formula	space group	method	DOS at EF with SOC [per eV per atom]	cohesive energy with SOC [eV per atom]
MgHfCo2	P4/mmm	r2SCAN	0.26	4.36